DFT results

LiCaAcSe3 in P21/m; r2SCAN+rVV10 shifted to the HSE06 gap; long-wavelength refractive index: 2.34; ion-clamped dielectric constant: 5.47; n at 589 nm: 2.47; long-wavelength Δn: 0.078; birefringence Δn at 589 nm: 0.097; direct-transition absorption onset at α = 1 × 10⁴ cm⁻¹: 3.03 eV
ScCrPt$_{4}$Ga$_{2}$ in P4/mmm, tetragonal; r²SCAN; elastic stiffness C11: 233 GPa; elastic stiffness C12: 177 GPa; elastic stiffness C13: 145 GPa; elastic stiffness C33: 278 GPa; elastic stiffness C44: 77.9 GPa; elastic stiffness C66: 111 GPa
LiMg$_{3}$(PO$_{4}$)(P$_{2}$O$_{7}$) in Pnma, orthorhombic; r²SCAN; E$_{form}$: -2.77 eV atom⁻¹
Zr$_{2}$Ti$_{3}$Ni$_{2}$ in C2/m, monoclinic; r²SCAN; imaginary part of the interband dielectric function at 3 eV: 19; imaginary part of the interband dielectric function at 5 eV: 8.0
Hf$_{6}$CN$_{5}$ in C2/m, monoclinic; r²SCAN; bulk modulus B: 273 GPa
HfIr2Al3 in Pmc21, 193Ir Mössbauer spectrum; r²SCAN; average isomer shift relative to Ir metal: 0.63 mm/s
La$_{6}$CoIr$_{2}$Au in R3, rhombohedral; r²SCAN; electric field gradient V$_{zz}$ at Co: -0.58 ×10²¹ V/m²; electric field gradient asymmetry η at the cobalt nucleus: 0.00; magnitude of C$_{Q}$(Co): 5.91 MHz; highest-frequency Co NQR line: 1.27 MHz
BaRh$_{2}$BiSb in P2$_{1}$/m, monoclinic; r²SCAN; Fermi-level density of states: 0.59 per eV per atom
Sr$_{2}$CuAu$_{4}$Sn$_{3}$ in P$\bar{4}$m2, tetragonal; r²SCAN; E$_{form}$: -0.53 eV atom⁻¹
BaCu$_{2}$SnGe in P4/nmm, tetragonal; r²SCAN; bulk modulus B: 67 GPa
Tl2Np2O7 in C2/m; r²SCAN; electron effective mass for density of states calculations: 6.5 m_e; effective DOS N$_{c}$ (T = 300 K): 4.2e+20 per cm³; ΔE to next CB (same spin): 0.12 eV; effective hole mass: 21 m_e; hole DOS effective mass: 18 m_e; 300 K effective density of valence-band states N$_{V}$: 1.9e+21 per cm³
RbPbPO$_{4}$ in P2$_{1}$/m, monoclinic; r2SCAN with spin–orbit coupling; valence-band spin splitting: 0.00 meV; linear-in-k valence-band spin-splitting parameter: 0.00 eV Å; spin splitting Δ$_{CB}$: 0.00 meV; spin-splitting coefficient α$_{CB}$: 0.00 eV Å